First-principles data

compound; space group; system; theory; substitution energy E_sub [eV]
HfZr₂Se₃Te₃; P3m1, trigonal; bismuth incorporated on the tellurium sublattice (site 3 of 3), 1/12 substitution; rVV10; 1.46